Computed values

Within r2SCAN, monoclinic NaTa3BS4 (Pm) (no spin) is found to have a computed band gap Eg of 0.00 eV.